Computed values

| Crystal | Space group | Case | Method | Work function [eV] |
|---|---|---|---|---|
| Ta2AuAl(1 1 0) surface | P4mm, No. 99 | 8.0 Å film | HSE06 | 4.48 |
| Cr4AuGeC2 | P-6m2 | (11-20) surface, 4.3 Å film | PBEsol | 4.44 |
| Mg3Y3AgZn2(10-10) surface | P-62m, No. 189 | 6.5 Å film | r²SCAN | 2.98 |
| YbGa | Pm-3m | (110) surface, 5.0 Å film | PBEsol | 3.04 |